Computed values

Calculations on V₂MoS₂Se₄ (No. 156) with rVV10 yield a formation energy from the elements of -0.7 eV atom⁻¹.
With HSE, we obtain for Cu₃NbS₃Se (No. 160) a computed minimum direct energy gap of 3.103 eV.
Calculations on La₂Ru₃Pd₄ (No. 69) with MACE-MPA-0 (machine-learned potential) yield a softest optical mode frequency at q = 0 (negative if unstable) of -25.50 cm^-1.
With MEAM (force field), we obtain for Pt₃Cu₂ (No. 166) (under 20 GPa pressure) a mean atomic volume of 13 A^3/atom.
Calculations on Ba3Sc2Cu2O5S2 (I4/mmm) (-0.5% biaxial strain in the (110) plane) with r²SCAN yield an out-of-plane strain ε⊥ for the (110) orientation of 0.306 %.
With r²SCAN, we obtain for AlGa₃P₂As₂ (No. 8) an a-axis length of 13.05 Å, a unit-cell edge length b of 3.934 Å, a lattice constant c of 6.809 Å, a mass density of 4.323 g/cm^3, an average distance from each atom to its closest neighbor of 2.386 Å and a β angle of the conventional unit cell of 100.0 deg.
With r²SCAN, we obtain for TaCo₂ (No. 227) (-0.75% (001) biaxial strain) (remark: doubtful) an E_strain of 1.508 meV/atom and an avg. in-plane stress (+ = tension) of -2.487 GPa.
With LDA, we obtain for PN₉ (No. 148) a direction-averaged hole mass mh (harmonic mean) of 4.672 mₑ.
With r²SCAN, we obtain for VO₂ (No. 205) a computed band gap of 0.0 eV. When VO2 (monoclinic, P21/c) is measured, the optical gap is 0.62 eV (semiconducting phase, just below the 340 K transition, optical measurements).
With HSE, we obtain for CaNiSn (P4/nmm) (+2% uniaxial strain along [001]) a computed band gap of 0.0 eV.
With GGA-PBEsol, we obtain for ScAuIn₅ (No. 123) (-1% strain applied along the [001] axis) a computed band gap of 0.0 eV.
With PBE0@PBE, we obtain for CaIrO3-type Ga₂O₃ a computed band gap of 3.8 eV. Experimentally, Ga2O3 (β, C2/m) has a band gap of 4.7 eV.